Calculated properties

r2SCAN meta-GGA gives interstitial In atom in the vicinity of the a-HfO2/a-In3GaZn2O8 interface (0.5 Å deep in a-HfO2 from interface 1, 5 O bonded in charge state +3, 5 O + 1 Zn bonded in charge state +1) (remark: one site in one model; one charge is only metastable; includes a wider rearrangement of the stack; the defect moves or rebonds away from this site; the same calculation in HSE06 missed its lab check) an E(+3/+2) − EV, with EV of amorphous In3GaZn2O8 of 2.24 eV.